Calculated properties

MACE-MPA-0 (machine-learned potential) predicts that tetragonal Ru₃WTa₄ (P4/mmm) has a lowest optical phonon frequency at Γ (imaginary shown as negative) of 51.44 1/cm.